Simulation summary

## B1 RbF, (001) slab, 17.2 Å film
GGA-PBE results
electron affinity (EA): 0.80 eV

## PtTe (#194), (101̄0) slab, 7.3 Å film
r²SCAN results
work function φ: 4.65 eV

## chalcopyrite AgInSe2 (I-42d), (110) surface, 6.4 Å film
r2SCAN+D3(BJ)-ATM results
electron affinity (EA): 4.14 eV

## PdPtSTe (#160), 2D form, 1 layer
r2SCAN+D3(BJ) results
cleaving energy: 0.83 J m-2

## La₂O₃ (#164)
HSE results
calculated smallest direct gap: 5.491 eV
experimental value: La2O3 (C-form, Ia-3): optical gap = 5.6 eV (film, onset of strong absorption, UV absorption edge)

## C14 HfAl₂, Ta_Hf, 1 in 12
r²SCAN results
energy of substitution: 0.74 eV

## TiMo3CN (Imm2)
GGA-PBE results
average volume per atom: 12.3 Å³/atom

## InI (#63), (010) slab, 6.2 Å film
PBE0@PBE results
calculated energy band gap: 3.26 eV

## BiSbS₃ (#8), 2D form, 1 layer
DFT-LDA results
remark: doubtful
electron affinity (EA): 5.10 eV

## HfTaS₂Te₂, neutral V_Hf in a sheet, 36-atom cell
GGA-PBE results
work function φ: 4.86 eV

## TaNbO₅ (#8), (010) slab, 7.7 Å film
GGA-PBEsol results
remark: doubtful: it includes the strain energy of another functional's geometry
surface energy per unit area: 0.79 J m-2

## SiO2, (0001) film, about 13 Å thick, with S for the outermost O
HSE06@PBE results
calculated smallest direct gap: 4.290 eV

## Sn₂Si₃Ge₅ (#8), As_Ge (site 2 of 5), 1 in 15
r²SCAN results
calculated HOMO-LUMO gap: 0.000 eV

## TaNbV₂O₁₀ (#1)
PBEsol0 results
calculated energy band gap: 3.86 eV

## CoFe (#221), (110) slab, 3.9 Å film
revPBE results
magnetic moment per atom: 2.29 μ_B/atom

## GaAl₃AsSb₃ (#160)
GGA-PBE results
incompressibility: 51 GPa